crystal	symmetry	case	method	remark	equilibrium activation energy of diffusion by Sc vacancies, from its most stable site (Sc-rich) [eV]	equilibrium activation energy of diffusion by Sc vacancies, from its most stable site (Al-rich) [eV]
ScAl	Pm-3m	dissolved Pt, rich limits set by the pure elements or spontaneous vacancies, ignoring other compounds	optB86b-vdW on r²SCAN geometries	the same calculation in r2SCAN missed its lab check; may not be converged with the cell's size; this route is in doubt	3.62	1.09